{"compound": "Ti4C3Bi", "space_group": "R-3m, #166", "method": "r2SCAN", "net magnetic moment μ [μB per atom]": 0.0}
{"compound": "Cr4Sc2Si3C3", "space_group": "C2/c, #15", "method": "r2SCAN", "remark": "metallic, and in good metals electrons carry most of the heat", "Pugh's ratio B/G": 1.28, "longitudinal speed of sound [km s⁻¹]": 7.69, "transverse sound velocity [km s⁻¹]": 4.76, "Debye sound velocity v_D [km s⁻¹]": 5.24, "Debye temperature (Θ_D) [K]": 685, "minimal lattice thermal conductivity (k_min) [W m⁻¹ K⁻¹]": 1.8}
{"compound": "Zn4MgY3", "space_group": "R-3m, #166", "method": "r2SCAN", "interband imaginary permittivity ε″ at 0.5 eV": 88, "interband imaginary permittivity ε″ at 0.75 eV": 31, "interband imaginary permittivity ε″ at 1 eV": 21, "interband imaginary permittivity ε″ at 1.25 eV": 17, "interband imaginary permittivity ε″ at 1.5 eV": 16, "interband imaginary permittivity ε″ at 2 eV": 19}
{"compound": "ZrRhIn", "space_group": "P-62m", "method": "r2SCAN", "interband imaginary permittivity ε″ at 3 eV": 17, "interband imaginary permittivity ε″ at 5 eV": 9.3}
{"compound": "SnInCo", "space_group": "F-43m, #216", "method": "r2SCAN", "Co 3d electron count per atom (filled states)": 8.1, "occupied Co 3d band center relative to the Fermi level [eV]": -1.38, "In 5s electron count per atom (filled states)": 1.2, "occupied In 5s band center relative to the Fermi level [eV]": -5.84, "In 5p electron count per atom (filled states)": 2.0, "occupied In 5p band center relative to the Fermi level [eV]": -3.83}
{"compound": "Au4Cu2La", "space_group": "I4/mmm, #139", "method": "r2SCAN", "lightness (L*)": 80, "colour parameter a*": 3, "b*": 5, "CIELAB chroma": 6}
{"compound": "Zn4SiS6", "space_group": "Cc, #9", "method": "r2SCAN", "principal component of the electric field gradient at the silicon site [×10²¹ V/m²]": 0.61, "Si-site field-gradient asymmetry parameter": 0.06}
{"compound": "AuScGe", "space_group": "P6_3mc, #186", "method": "r2SCAN", "DOS at the Fermi level (SOC included) [per eV per atom]": 0.14}
{"compound": "RhZr3Hf2", "space_group": "Cmmm, #65", "method": "r2SCAN", "elastic stiffness C44 [GPa]": 62.7, "elastic stiffness C55 [GPa]": 45.5, "elastic stiffness C66 [GPa]": 39.4}
{"compound": "Bi2HgNa4", "space_group": "R-3m, #166", "method": "r2SCAN+rVV10", "shortest Hg–Bi bond length [Å]": 2.74, "shortest Na–Bi bond length [Å]": 3.23}
{"compound": "PaCs2Br6", "space_group": "Fm-3m, #225", "method": "r2SCAN+rVV10", "spontaneous magnetization [T]": 0.035}
{"compound": "Nb12Ge3As", "space_group": "Pmmm, #47", "method": "r2SCAN", "ρ × λ (worst axis) [×10⁻¹⁶ Ω m²]": 12.6}